DFT results

## Th2Cu (I4/mcm), (101) surface, 8.9 Å film
r²SCAN+D3(BJ) results
density of states N(E) averaged over approximately EF ± 0.2 eV: 1.213 states/eV per atom

## orthorhombic W₂MoSi₆ (Fmmm, orthorhombic), (110) facet, 3.9 Å film
DFT-PBE results
density of states N(E) averaged over approximately EF ± 0.2 eV: 0.473 states/eV per atom

## hexagonal MoN (P6₃/mmc, hexagonal), (11-20) facet, 4.3 Å film
DFT-PBE results
density of states N(E) averaged over approximately EF ± 0.2 eV: 0.469 states/eV per atom

## hexagonal Tl₃Pb (P6₃/mmc, hexagonal)
rev-vdW-DF2 results
density of states N(E) averaged over approximately EF ± 0.2 eV: 0.479 states/eV per atom

## hcp Al (P63/mmc)
DFT-PBEsol results
density of states N(E) averaged over approximately EF ± 0.2 eV: 0.410 states/eV per atom
average vF: 15.03 10⁵ m/s

## Cu3Au-type MnNi₃, (111) facet, 8.2 Å film
DFT-PBE results
density of states N(E) averaged over approximately EF ± 0.2 eV: 1.063 states/eV per atom
spin polarization near the Fermi level: -28.39 %
maximum local spin moment: 3.651 Bohr magnetons

## 1T-TaSe2 (P-3m1), sheet, 1 layer
rev-vdW-DF2 results
density of states N(E) averaged over approximately EF ± 0.2 eV: 0.620 states/eV per atom

## L12 Ni3Fe (Pm-3m)
DFT-PBEsol results
density of states N(E) averaged over approximately EF ± 0.2 eV: 0.742 states/eV per atom
average vF: 2.971 10⁵ m/s
spin polarization near the Fermi level: -57.47 %
maximum local spin moment: 2.832 Bohr magnetons
experiment: ordered moment 2.99 μB (Cu3Au type, for Fe, ordered state)

## Ag, (111) film, about 7 Å thick, with Fe for the outermost Ag
WC results
density of states N(E) averaged over approximately EF ± 0.2 eV: 1.687 states/eV per atom
spin polarization near the Fermi level: -79.14 %
maximum local spin moment: 3.147 Bohr magnetons

## tetragonal LaPd₂Al₂ (P4/nmm, tetragonal), (100) facet, 6.6 Å film
DFT-PBE results
density of states N(E) averaged over approximately EF ± 0.2 eV: 0.696 states/eV per atom

## monoclinic AuSe (C2/m, monoclinic), (010) facet, 3.7 Å film
DFT-PBE results
density of states N(E) averaged over approximately EF ± 0.2 eV: 0.215 states/eV per atom

## cubic Mo (Im-3m, cubic)
LDA (VWN) results
density of states N(E) averaged over approximately EF ± 0.2 eV: 0.629 states/eV per atom
average vF: 7.909 10⁵ m/s

## TiReFeCo (P4mm), (110) surface, 8.3 Å film
DFT-PBEsol results
density of states N(E) averaged over approximately EF ± 0.2 eV: 1.274 states/eV per atom
spin polarization near the Fermi level: -15.39 %
maximum local spin moment: 1.331 Bohr magnetons

## MnP (Pnma), (100) surface, 5.1 Å film
RPBE results
density of states N(E) averaged over approximately EF ± 0.2 eV: 0.687 states/eV per atom
spin polarization near the Fermi level: -27.24 %
maximum local spin moment: 2.341 Bohr magnetons

## monoclinic TiMoGeSi₃ (C2, monoclinic), (100) facet, 8.3 Å film
DFT-PBEsol results
density of states N(E) averaged over approximately EF ± 0.2 eV: 0.578 states/eV per atom

## orthorhombic HfFeSi (Pnma, orthorhombic), (010) facet, 7.9 Å film
DFT-PBE results
remark: doubtful
density of states N(E) averaged over approximately EF ± 0.2 eV: 0.940 states/eV per atom